Simulation summary

Calculations on Al3BP4 (P-43m) with hybrid DFT (HSE06) yield a calculated VBM–CBM gap of 1.84 eV.

Calculations on the (110) surface of Hf2VRh (P4/mmm) (4.5 Å film) with DFT (PBE) yield a work function of 3.94 eV.

With EAM (force field), we obtain for a (100) slab of Pt3Pd2 (C2/m) (4.0 Å film) an E_surf of 2.19 J m⁻².

Calculations on a (010) slab of GeSi2N4 (P21/m) (4.4 Å film) with HSE03 yield a calculated smallest valence-to-conduction band gap at the same k-point of 1.603 eV.

With PBE+D3(BJ), we obtain for a two-dimensional crystal of NbWS2Se2 (Pm) (1 layer) a work function of 5.51 eV.

With DFT (PBE), we obtain for a (11-20) slab of TiTaCN (R3m) (4.6 Å film) a work function of 3.88 eV.

With SevenNet-0 (machine-learned potential), we obtain for the neutral point defect V_Tl in thallium iodide (I4/mmm) (under +1% of biaxial strain in the (001) plane, 32-atom cell, I-rich) a formation energy of -0.71 eV.

With hybrid DFT (HSE06), we obtain for a sheet of BiSbSeTe2 (R3m) (2 layers) (remark: doubtful) an electron affinity (EA) of 4.43 eV.